We ran GGA-PBE on Ti3Os2Cu3 (P4/mmm, no. 123) and found that its ΔH_f is -0.36 eV/atom.
When barium titanate (Cmc2_1, no. 36) is calculated with r2SCAN meta-GGA, the ΔH_f is -3.38 eV/atom. As measured, BaTiO3 (P4mm) has a formation enthalpy of -1659.8 kJ/mol, or -3.4405 eV/atom (298 K).